Simulation summary

compound & case & functional & remark & ν̃_harm [cm⁻¹] \\
\hline
SiO$_2$(101) (α-cristobalite, 4.9 single silanols/nm²) & loss peak (mostly the bend of CH bonded to two C and Hf) in the infrared difference spectrum (after less before, reacting groups only, field normal to the surface, 20 cm-1 line width) of the step O-Hf(C5H5)(NMe2)(OH)* + H2O → O-Hf(C5H5)(OH)2* + HNMe2 (earlier: HfCp(NMe2)3 binds at O-H and loses NMe2 as HNMe2, then H2O replaces the grafted group's NMe2 with OH, releasing HNMe2), 1.6 nm² cell & r²SCAN+rVV10 & such values missed their lab check in r2SCAN+rVV10; the product may have lower forms & 1466 \\